Simulation summary

At the SG4 level, BaRhIrGa2 (I-4m2) shows a volume per atom of 19.7 Å³/atom.